compound & system & theory & remark & thermochemical threshold at 0 K [eV] \\
\hline
dissociative electron capture by gaseous SiO(OH) to give Si(OH) + O⁻ & - & ωB97M-V//ωB97X-D3(BJ) & not checked against measurements & 4.16 \\
dissociative attachment process e + BiH$_3$ → H + BiH$_2$⁻ in the gas phase & - & r2SCAN-D4//ωB97X-D3(BJ) & not checked against measurements & 1.21 \\
gas-phase dissociative electron attachment e⁻ + Zr(NH2)2(NMe2)2 → Zr(NH2)(NMe2)2⁻ + NH2 & - & PBE0-D3(BJ)//ωB97X-D3(BJ) & not checked against measurements & 4.08 \\
the gas-phase dissociative electron attachment e⁻ + Fe(C4H6)(CO) → Fe(CO)⁻ + 1,3-C4H6 & ligand: butadiene & ωB97M-V//ωB97X-D3(BJ) & not checked against measurements; spin-contaminated & 1.36 \\
dissociative ionization of gaseous FeBr by electron impact to give Fe + Br⁺ + 2 e⁻ & - & PBE0-D3(BJ)//ωB97X-D3(BJ) & not checked against measurements; includes a large, rough spin-orbit shift; a ground state's spin is unsure & 14.86 \\
gas-phase ion-pair formation e⁻ + n-C3F7OCF=CF2 → CF3CFCF2OCFCF2⁺ (rearranged) + F⁻ + e⁻ & parent molecule: perfluoro(propyl vinyl ether) & B2GP-PLYP-D3(BJ)//ωB97X-D3(BJ) & not checked against measurements; a ground state's spin is unsure & 10.65 \\
FeF + O⁺ + 2e⁻ channel in the electron ionization of gas-phase FeOF & - & PBE0-D3(BJ)//ωB97X-D3(BJ) & not checked against measurements; a ground state's spin is unsure & 18.10 \\
AsF + O⁺ + 2e⁻ channel in the electron ionization of gas-phase AsOF & - & PBE0-D3(BJ)//ωB97X-D3(BJ) & not checked against measurements & 19.13 \\
the gas-phase dissociative electron attachment e⁻ + CHClBr → CClBr⁻ + H & - & ωB97M-V//ωB97X-D3(BJ) & not checked against measurements & 1.96 \\
the gas-phase dissociative electron attachment e⁻ + W(CO)5(CNMe) → W(CO)5⁻ + CNMe & CNMe: methyl isocyanide & PBE0-D3(BJ)//ωB97X-D3(BJ) & not checked against measurements & 0.01 \\
reaction IrI(CO)2(g) + e⁻ → Ir(CO)2⁺(g) + I⁻(g) + e⁻ & - & B2GP-PLYP-D3(BJ)//ωB97X-D3(BJ) & not checked against measurements; a ground state's spin is unsure & 8.56 \\
gas-phase ion-pair formation e⁻ + Mo(iPrCp)H → MoH⁺ + iPrCp⁻ + e⁻ & - & r2SCAN-D4//ωB97X-D3(BJ) & not checked against measurements; a ground state's spin is unsure & 9.05 \\
the gas-phase dissociative ionization e⁻ + Hf(MeCp)(NMe2)2 → Hf(NMe2)2 + MeCp⁺ + 2 e⁻ & - & B2GP-PLYP-D3(BJ)//ωB97X-D3(BJ) & not checked against measurements; a ground state's spin is unsure & 12.15 \\
gas-phase dissociative electron attachment e⁻ + AlCl(NMe2) → AlCl⁻ + NMe2 & - & r2SCAN-D4//ωB97X-D3(BJ) & not checked against measurements & 1.69 \\
gas-phase dissociative electron attachment e⁻ + GaCl2(dmae) → GaCl2 + dmae⁻ & dmae: 2-dimethylaminoethoxo & r2SCAN-D4//ωB97X-D3(BJ) & not checked against measurements & 2.87 \\
RuOF + O⁺ + 2e⁻ channel in the electron ionization of gas-phase RuO$_2$F & - & CCSD(T)//ωB97X-D3(BJ) & not checked against measurements; some of this molecule's thresholds have a large triples correction; a ground state's spin is unsure & 18.32 \\
gas-phase dissociative ionization e⁻ + TiCl3(NEtMe) → TiCl2(NEtMe)⁺ (rearranged) + Cl + 2 e⁻ & - & r2SCAN-D4//ωB97X-D3(BJ) & not checked against measurements & 11.49 \\
gas-phase dissociative ionization e⁻ + RuCpH(CO)2 → RuCp(CO)2⁺ + H + 2 e⁻ & - & r2SCAN-D4//ωB97X-D3(BJ) & not checked against measurements & 10.18 \\
the gas-phase ion-pair formation e⁻ + SiClBr2I → SiClBrI⁺ + Br⁻ + e⁻ & - & B2GP-PLYP-D3(BJ)//ωB97X-D3(BJ) & not checked against measurements & 7.95 \\
gas-phase dissociative ionization e⁻ + SiMe2(iPr) → SiMe2⁺ + iPr + 2 e⁻ & - & CCSD(T)//ωB97X-D3(BJ) & not checked against measurements & 10.21 \\
the gas-phase dissociative electron attachment e⁻ + GePhCl3 → GePhCl2 + Cl⁻ & - & r2SCAN-D4//ωB97X-D3(BJ) & not checked against measurements & 0.31 \\
gas-phase dissociative electron attachment e⁻ + EtCOMe → CH3CHC(O)CH3⁻ + H & parent molecule: 2-butanone & r2SCAN-D4//ωB97X-D3(BJ) & not checked against measurements & 2.23 \\
dissociative ionization of gas-phase RuI$_3$ by electron impact to give RuI$_2$⁺ + I + 2e⁻ & - & PBE0-D3(BJ)//ωB97X-D3(BJ) & not checked against measurements; includes a large, rough spin-orbit shift; a ground state's spin is unsure & 10.42 \\
the gas-phase dissociative electron attachment e⁻ + HfF2(NH2) → HfF(NH2) + F⁻ & - & ωB97M-V//ωB97X-D3(BJ) & not checked against measurements; the spin-orbit correction may lower a closed shell slightly too much & 3.31 \\